Computed values

Calculations on SnPb₂STe₂ (space group No. 164) with DFT-LDA yield a bulk modulus of 54 GPa.
With GGA-PBEsol, we obtain for Pd2CuIn (space group P3m1) a bulk modulus of 139 GPa.